Computed values

Compound; Space group; System; Method; Remark; Axial component b of the ¹⁸¹Ta hyperfine tensor (A∥ = A_iso + 2b) [MHz]
o-HfO2; Pca2_1, no. 29; defect pair of an Al substitutional on Hf and a Ta substitutional on Hf (Al_Hf–Ta_Hf), charge +1, spin 1/2, about C1 symmetry, nucleus: Ta with 7 O at 1.93 to 2.26 Å, part of the defect, 4.19 Å from the atom with the most spin; PBEsol on HSE06 geometries; "transition-metal guests' couplings missed their lab check; the electron may be partly the host's own; the isotropic part lacks core polarization"; 0.46